cubic Y2O3, N_{O}, charge 0, spin 1/2, about C1 symmetry, nucleus: Y with 5 O at 2.22 to 2.33 Å and 1 N at 2.42 Å, 2.42 Å from the atom with the most spin / DD-PBE0 on HSE06 geometries (remark: the isotropic part lacks core polarization) / isotropic ⁸⁹Y hyperfine coupling a -28.6 MHz / axial ⁸⁹Y hyperfine coupling b (A∥ = a + 2b) -7.67 MHz